DFT results

HSE06 gives an As(i) center in ordered Ga0.125Al0.875N in Cm (chemically ordered alloy) (remark: this charge state isn't settled) a d_min(As–N), q = +5 of 1.77 angstrom, a d_min(As–N), q = +3 of 1.87 angstrom, a d_min(As–N), q = 0 of 1.77 angstrom and a d_min(As–N), q = -1 of 1.85 angstrom. DD-RSH-CAM gives an As(N) center in hexagonal GaN a d_min(As–N), q = +3 of 1.94 angstrom, an arsenic displacement from the lattice site in the +3 charge state of 0.55 angstrom, a d_min(As–Ga), q = +1 of 2.27 angstrom, an arsenic displacement from the lattice site in the +1 charge state of 0.10 angstrom, a d_min(As–Ga), q = 0 of 2.24 angstrom and an arsenic displacement from the lattice site in the 0 charge state of 0.06 angstrom. DD-RSH-CAM gives an As(Ta) center in orthorhombic Ta3N5 (8f position, CN = 6 (N), average neighbour distance 2.09 Å) (remark: this charge state isn't settled) a d_min(As–N), q = -2 of 1.87 angstrom and an arsenic displacement from the lattice site in the -2 charge state of 0.18 angstrom. HSE06 predicts that an As(Al) center in Al7BN8 in Cm (alloy with ordered site occupancy, 4b crystallographic site with 4 adjacent nitrogen atoms, 1.90 Å away on average) (remark: this charge state isn't settled) has a d_min(As–N), q = +2 of 1.74 angstrom, an arsenic displacement from the lattice site in the +2 charge state of 0.12 angstrom, a d_min(As–N), q = 0 of 1.91 angstrom, an arsenic displacement from the lattice site in the 0 charge state of 0.29 angstrom, a d_min(As–N), q = -2 of 2.00 angstrom and an arsenic displacement from the lattice site in the -2 charge state of 0.50 angstrom. HSE06 gives an As(i) center in Si2ON2 in Cmc21 a d_min(As–N), q = +3 of 2.07 angstrom, a d_min(As–O), q = +2 of 2.04 angstrom, a d_min(As–O), q = +1 of 2.20 angstrom, a d_min(As–O), q = 0 of 2.10 angstrom, a d_min(As–O), q = -1 of 2.14 angstrom and a d_min(As–Si), q = -3 of 2.21 angstrom. DD-RSH-CAM gives As on Sc's site in ScAl7N8 in Cm (an ordered alloy) a d_min(As–N), q = +2 of 1.80 angstrom, an arsenic displacement from the lattice site in the +2 charge state of 0.05 angstrom, a d_min(As–N), q = 0 of 1.88 angstrom, an arsenic displacement from the lattice site in the 0 charge state of 0.01 angstrom, a d_min(As–N), q = -2 of 1.95 angstrom and an arsenic displacement from the lattice site in the -2 charge state of 0.55 angstrom. DD-RSH-CAM predicts that an As(Al) center in ordered In0.125Al0.875N in Cm (chemically ordered alloy, 2a site, 4 N neighbors, mean bond length 1.91 Å) has a d_min(As–N), q = +2 of 1.80 angstrom, an arsenic displacement from the lattice site in the +2 charge state of 0.00 angstrom, a d_min(As–N), q = 0 of 1.92 angstrom, an arsenic displacement from the lattice site in the 0 charge state of 0.11 angstrom, a d_min(As–N), q = -1 of 1.94 angstrom and an arsenic displacement from the lattice site in the -1 charge state of 0.42 angstrom.